[transition-state theory on HSE06-D3(BJ)//r2SCAN+rVV10] non-crystalline Al2O3 with 7.2 surface OH groups per square nanometer, reaction [C5H7O2]* + MoCl5 → Cl* + [C5H7O2]MoCl4* at a full inhibitor layer of acetylacetone (enol) (bound by Hacac + OH* → C5H7O2* + H2O; 3.6 per nm²), less one molecule per cell,, 1.11 nm² supercell, gas pressure 10 Pa (remark: not checked against measurements; an unconfirmed saddle; its electronic state is in doubt; one patch of a glass that a learned potential made; the slab has a lower form; with estimated vibrations): log10 of the rate constant of the reaction from the adsorbed state in s⁻¹ (400 °C) = -1.8
[transition-state theory on optB88-vdW//r2SCAN+rVV10] methylated amorphous SiO2 (a model of SiOCH), with 2.8 Si-CH3 and 1.4 OH per nm², reaction O-[C3H9Si]* + Cu(hfac)2 → O-Cu(hfac)* + [C3H9Si]hfac (Cu(hfac)2 = bis(hexafluoroacetylacetonato)copper) at a full inhibitor layer of (dimethylamino)trimethylsilane (bound by SiMe3(NMe2) + H* → SiC3H9* + C2H7N; 0.7 per nm²), 1.45 nm² cell, gas at 10 Pa (remark: not checked against measurements; an unconfirmed saddle; crowded by its periodic images; one patch of a glass that a learned potential made; the slab may have a lower form; with estimated vibrations): log10 of the rate constant of the reaction from the adsorbed state in s⁻¹ (250 °C) = -7.6
[transition-state theory on rev-vdW-DF2//r2SCAN+rVV10] non-crystalline HfO2 with 6.7 surface OH groups per square nanometer, reaction HfCl4 → HfCl3* + Cl* at a full inhibitor layer of octylphosphonic acid (bound by OctPO3H2 + OH* → PC8H17O3* + H* + H2O; 5.0 per nm²), 1.19 nm² supercell, gas pressure 10 Pa (remark: not checked against measurements; from a constrained structure, not a true saddle; one patch of a glass that a learned potential made; the reference layer relaxed to a lower form; with estimated vibrations): log10 of the rate constant of the reaction from the adsorbed state in s⁻¹ (250 °C) = -26.4
[transition-state theory on HSE06-D3(BJ)//r2SCAN+rVV10] Si(100)-(2×1):OH,H (one pair per dimer, OH confined to one side of the dimer row), reaction O-H* + HfCp(NMe2)3 → O-Hf(NMe2)3* + CpH (HfCp(NMe2)3 = (cyclopentadienyl)tris(dimethylamido)hafnium), 1.18 nm² supercell, gas pressure 10 Pa (remark: r2SCAN+rVV10 missed its lab check on sticking probabilities; a higher saddle may lie on the way; a lower path may exist; with estimated vibrations): log10 of the rate constant of the reaction from the adsorbed state in s⁻¹ (250 °C) = 3.5
[transition-state theory on optB88-vdW//r2SCAN+rVV10] a-Si3N4 slab terminated by NH2 (4.3 nm⁻²) and NH (4.3 nm⁻²), reaction N-H* + Ru(EtCp)2 → N-Ru(EtCp)* + EtCpH (Ru(EtCp)2 = bis(ethylcyclopentadienyl)ruthenium) at a full inhibitor layer of octylphosphonic acid (bound by OctPO3H2 + NH2* → PC8H18O3* + NH3; 4.3 per nm²), 1.16 nm² supercell, gas pressure 10 Pa (remark: not checked against measurements; from a constrained structure, not a true saddle; its edge-sharing tetrahedra may be unusually reactive; one patch of a glass that a learned potential made; other bonds change too; the slab has a lower form; with estimated vibrations): log10 of the rate constant of the reaction from the adsorbed state in s⁻¹ (250 °C) = -67.1
[transition-state theory on rev-vdW-DF2//r2SCAN+rVV10] a-MoO3 surface (4.1 OH nm⁻²) representing the native oxide of molybdenum, reaction Ru(PhEt)(Et-chd) → C16H21Ru* + H* (by C-H scission; Ru(PhEt)(Et-chd) = (1-ethyl-1,4-cyclohexadiene)(ethylbenzene)ruthenium), 1.46 nm² supercell, gas pressure 10 Pa (remark: this method missed its lab check on sticking probabilities; a lower path may exist; an upper limit; from a constrained structure, not a true saddle; its electronic state is in doubt; one patch of a glass that a learned potential made; with estimated vibrations): log10 of the rate constant of the reaction from the adsorbed state in s⁻¹ (250 °C) = -1.2
[transition-state theory on optB88-vdW//r2SCAN+rVV10] hydroxylated wurtzite ZnO(0001), with 5.6 bridging OH per nm², reaction SiMe3(NMe2) → SiMe3* + NMe2* (SiMe3(NMe2) = (dimethylamino)trimethylsilane), 1.08 nm² cell, gas at 10 Pa (remark: r2SCAN+rVV10 missed its lab check on sticking probabilities; a lower path may exist; an unconfirmed saddle; includes a rearrangement of the surface; the polar slab has an unscreened field; the saddle may be that of another motion; with estimated vibrations): log10 of the rate constant of the reaction from the adsorbed state in s⁻¹ (250 °C) = 6.4, log10 of the forward rate per site in s⁻¹, ignoring the reverse reaction (250 °C) = -0.8
[transition-state theory on rev-vdW-DF2//r2SCAN+rVV10] clean (110) facet of W, reaction MoO2Cl2 → MoO2Cl* + Cl* at a full inhibitor layer of aniline (bound by aniline → C6H6N* + ½ H2; 2.7 per nm²), less one molecule per cell,, 1.48 nm² supercell, gas pressure 10 Pa (remark: not checked against measurements; with estimated vibrations): log10 of the rate constant of the reaction from the adsorbed state in s⁻¹ (400 °C) = 9.9
[transition-state theory on rev-vdW-DF2//r2SCAN+rVV10] clean (0001) facet of Ru, reaction HfCp(NMe2)3 → C11H22HfN3* + H* (by C-H scission; HfCp(NMe2)3 = (cyclopentadienyl)tris(dimethylamido)hafnium) at a full inhibitor layer of butyltrihydroxysilane (bound by Si(nBu)(OH)3 → SiC4H11O3* + ½ H2; 5.1 per nm²), 1.57 nm² supercell, gas pressure 10 Pa (remark: not checked against measurements; from a constrained structure, not a true saddle; with estimated vibrations): log10 of the rate constant of the reaction from the adsorbed state in s⁻¹ (250 °C) = -57.3
[transition-state theory on rev-vdW-DF2//r2SCAN+rVV10] bare cubic TaN(100), distorted, reaction butanal → C4H7O* + H* (by C-H scission, with the H going to the surface's N), 1.54 nm² cell, gas at 10 Pa (remark: this method missed its lab check on sticking probabilities; a bond of the adsorbed molecule is much longer than in the gas; its electronic state is in doubt; the ideal slab's distortion is peculiar to this cell): log10 of the rate constant of the reaction from the adsorbed state in s⁻¹ (250 °C) = 2.0
[transition-state theory on rev-vdW-DF2//r2SCAN+rVV10] bare TiN(100), reaction ZnEt2 → ZnEt* + Et* (ZnEt2 = diethylzinc) at a full inhibitor layer of aniline (bound by aniline → C6H6N* + ½ H2; 4.5 per nm²), 1.78 nm² cell, gas at 10 Pa (remark: not checked against measurements; with estimated vibrations): log10 of the rate constant of the reaction from the adsorbed state in s⁻¹ (250 °C) = -6.8
[transition-state theory on rev-vdW-DF2//r2SCAN+rVV10] clean (110) facet of Cu, reaction Ru(EtCp)2 → Ru(EtCp)* + EtCp* (Ru(EtCp)2 = bis(ethylcyclopentadienyl)ruthenium) at a full inhibitor layer of (dimethylamino)trimethylsilane (bound by SiMe3(NMe2) → SiC5H14N* + ½ H2; 1.9 per nm²), 1.08 nm² supercell, gas pressure 10 Pa (remark: not checked against measurements; a surface atom is drawn up, over an unknown barrier; from a constrained structure, not a true saddle; the inhibitors move aside, over an unknown barrier; with estimated vibrations): log10 of the rate constant of the reaction from the adsorbed state in s⁻¹ (250 °C) = -23.3
[transition-state theory on rev-vdW-DF2//r2SCAN+rVV10] wurtzite CoO(0001) with 5.7 bridging OH per nm² (a model of cobalt's native oxide), reaction [C4H9S]* + MoCl5 → Cl* + [C4H9S]MoCl4 at a full inhibitor layer of butanethiol (bound by BuSH + OH* → C4H9S* + H2O; 5.7 per nm²), 1.40 nm² cell, gas at 10 Pa (remark: not checked against measurements; from a constrained structure, not a true saddle; its electronic state is in doubt; the top may be a constrained point on the way into the layer; this method nearly closes the oxide's gap; with estimated vibrations): log10 of the rate constant of the reaction from the adsorbed state in s⁻¹ (400 °C) = -7.3, log10 of the reaction probability per collision (400 °C) = -19.6
[transition-state theory on rev-vdW-DF2//r2SCAN+rVV10] H-passivated Ge(100)-2×1 with each dimer atom bonded to one H, reaction Ge-H* + Ru(EtCp)2 → Ge-Ru(EtCp)* + EtCpH (Ru(EtCp)2 = bis(ethylcyclopentadienyl)ruthenium), 1.28 nm² supercell, gas pressure 10 Pa (remark: this method missed its lab check on sticking probabilities; a lower path may exist; with estimated vibrations): log10 of the rate constant of the reaction from the adsorbed state in s⁻¹ (250 °C) = -1.0
[transition-state theory on rev-vdW-DF2//r2SCAN+rVV10] O-precovered Mo(110) (θ = 0.5 ML, threefold hollows, 2×1 structure), reaction Hf(NMe2)4 → HfC6H18N3* + C2H6N* (Hf(NMe2)4 = tetrakis(dimethylamido)hafnium) at a full inhibitor layer of butanethiol (bound by BuSH → C4H9S* + ½ H2; 5.0 per nm²), less one molecule per cell,, 1.82 nm² supercell, gas pressure 10 Pa (remark: not checked against measurements; from a constrained structure, not a true saddle; the inhibitors move aside, over an unknown barrier; the reference layer relaxed to a lower form; with estimated vibrations): log10 of the rate constant of the reaction from the adsorbed state in s⁻¹ (250 °C) = -24.3
[transition-state theory on ωB97M-V//r2SCAN+rVV10] 4H-SiC(0001) surface with each outermost Si atom capped by a single H, reaction Si-H* + Ru(dmbd)(CO)3 → Si-Ru(CO)3(dmbd·H)* (Ru(dmbd)(CO)3 = tricarbonyl(2,3-dimethylbutadiene)ruthenium), 0.98 nm² supercell, gas pressure 10 Pa (remark: r2SCAN+rVV10 missed its lab check on sticking probabilities; on the hexagonally stacked one of this polytype's two terraces; with estimated vibrations): log10 of the rate constant of the reaction from the adsorbed state in s⁻¹ (250 °C) = -7.9
[transition-state theory on rev-vdW-DF2//r2SCAN+rVV10] a-Si2N2O with mixed termination (1.7 NH2 + 3.4 OH + 3.4 NH per nm²), reaction N-H* + Ru(EtCp)2 → N-Ru(EtCp)* + EtCpH (Ru(EtCp)2 = bis(ethylcyclopentadienyl)ruthenium) at a full inhibitor layer of (dimethylamino)trimethylsilane (bound by SiMe3(NMe2) + H* → SiC3H9* + C2H7N; 2.5 per nm²), less one molecule per cell,, 1.18 nm² supercell, gas pressure 10 Pa (remark: not checked against measurements; its edge-sharing tetrahedra may be unusually reactive; one patch of a glass that a learned potential made; the slab has a lower form; with estimated vibrations): log10 of the rate constant of the reaction from the adsorbed state in s⁻¹ (250 °C) = -12.7
[transition-state theory on rev-vdW-DF2//r2SCAN+rVV10] clean (111) facet of Rh, reaction Ru(EtCp)2 → Ru(EtCp)* + EtCp* (Ru(EtCp)2 = bis(ethylcyclopentadienyl)ruthenium) at a full inhibitor layer of aniline (bound by aniline → C6H6N* + ½ H2; 3.0 per nm²), 0.99 nm² supercell, gas pressure 10 Pa (remark: not checked against measurements; an unconfirmed saddle; crowded by its periodic images; its electronic state is in doubt; r2SCAN+rVV10's magnetism here may be an artefact; the inhibitors move aside, over an unknown barrier; with estimated vibrations): log10 of the rate constant of the reaction from the adsorbed state in s⁻¹ (250 °C) = -25.2
[transition-state theory on rev-vdW-DF2//r2SCAN+rVV10] Si0.5Ge0.5(100), with OH on each dimer's Si and H on its Ge, on alternate sides of the row, reaction O-[C3H9Si]* + Ru(EtCp)2 → O-Ru(EtCp)* + [C3H9Si]EtCp (Ru(EtCp)2 = bis(ethylcyclopentadienyl)ruthenium) at a full inhibitor layer of (dimethylamino)trimethylsilane (bound by SiMe3(NMe2) + H* → SiC3H9* + C2H7N; 3.3 per nm²), less one molecule per cell,, 1.22 nm² cell, gas at 10 Pa (remark: not checked against measurements; from a constrained structure, not a true saddle; one random arrangement of the alloy; with estimated vibrations): log10 of the rate constant of the reaction from the adsorbed state in s⁻¹ (250 °C) = -37.3
[transition-state theory on optB88-vdW//r2SCAN+rVV10] La2O3(0001) (hexagonal, hydroxylated, 10.0 OH/nm²), reaction MoO2Cl2 → MoO2Cl* + Cl* at a full inhibitor layer of aniline (bound by aniline + OH* → C6H6N* + H2O; 3.3 per nm²), 1.20 nm² supercell, gas pressure 10 Pa (remark: not checked against measurements; from a constrained structure, not a true saddle; the constraint may raise the top; the slab has a lower form; the surface has many forms, and lower ones may exist; with estimated vibrations): log10 of the rate constant of the reaction from the adsorbed state in s⁻¹ (400 °C) = 4.8